HfZrTiN3 in P3m1, neutral Zr on the Ti site, 24-atom cell | DFT-PBEsol | mean outward shift of the defect site's first shell of neighbours: 0.054 Å | largest shift of a host atom: 0.060 Å
ScRuFe2O6 in R3, neutral Fe vacancy defect (3-fold site), 40-atom cell | DFT-PBE (remark: doubtful) | mean outward shift of the defect site's first shell of neighbours: 0.219 Å | largest shift of a host atom: 0.232 Å
SnMoS4 in P-6m2, neutral S vacancy defect (next to 3 Mo), 24-atom cell | rev-vdW-DF2 | mean outward shift of the defect site's first shell of neighbours: 0.026 Å | largest shift of a host atom: 0.123 Å
Ge3Si2C in Imm2, neutral Ge vacancy (next to 4 Si), 30-atom cell | DFT-PBEsol | mean outward shift of the defect site's first shell of neighbours: -0.385 Å | largest shift of a host atom: 0.554 Å
aluminium, neutral vacancy, 36-atom cell | DFT-PBEsol | mean outward shift of the defect site's first shell of neighbours: -0.055 Å | largest shift of a host atom: 0.056 Å
Ta2NbWAl12 in Pmmm, neutral W on the Ta site, 32-atom cell | DFT-PBEsol | mean outward shift of the defect site's first shell of neighbours: -0.011 Å | largest shift of a host atom: 0.028 Å
GaAlPN in Pmm2, neutral Ga on the Al site, 32-atom cell | DFT-PBEsol | mean outward shift of the defect site's first shell of neighbours: 0.038 Å | largest shift of a host atom: 0.041 Å
ZrNi5 in F-43m, neutral Ni vacancy defect (6-fold site), 24-atom cell | DFT (LDA) | mean outward shift of the defect site's first shell of neighbours: -0.058 Å | largest shift of a host atom: 0.072 Å
CdMg3SeTe3 in Pmm2, neutral Te vacancy (next to 1 Cd and 3 Mg), 32-atom cell | DFT-PBEsol | mean outward shift of the defect site's first shell of neighbours: -0.339 Å | largest shift of a host atom: 1.073 Å
Mg4SnGeSi2N8 in P1, neutral Si vacancy defect (site 1 of 2), 32-atom cell | DFT-PBEsol | mean outward shift of the defect site's first shell of neighbours: 0.277 Å | largest shift of a host atom: 0.428 Å
CaFe2PAs in I4mm, neutral As vacancy defect, 25-atom cell | DFT-PBE (remark: doubtful) | mean outward shift of the defect site's first shell of neighbours: -0.151 Å | largest shift of a host atom: 0.165 Å
RhNiAs in P4/nmm, neutral As on the Rh site, 24-atom cell | DFT-PBEsol | mean outward shift of the defect site's first shell of neighbours: 0.037 Å | largest shift of a host atom: 0.157 Å
ordered Ta0.5Nb0.5C in P4/mmm, neutral C vacancy defect (next to 2 Nb and 4 Ta), 32-atom cell | DFT (LDA) | mean outward shift of the defect site's first shell of neighbours: 0.081 Å | largest shift of a host atom: 0.090 Å
TiNbO4 in Pmma, neutral Ti-on-Nb antisite, 24-atom cell | DFT (r2SCAN) | mean outward shift of the defect site's first shell of neighbours: -0.019 Å | largest shift of a host atom: 0.068 Å
ordered Ga0.4Al0.6Sb in Cm, neutral Ga on the Al site (site 1 of 3), 30-atom cell | DFT (r2SCAN) | mean outward shift of the defect site's first shell of neighbours: -0.011 Å | largest shift of a host atom: 0.011 Å
ThSiO4 in I41/amd, neutral Th vacancy, 36-atom cell | DFT (r2SCAN) | mean outward shift of the defect site's first shell of neighbours: 0.098 Å | largest shift of a host atom: 0.121 Å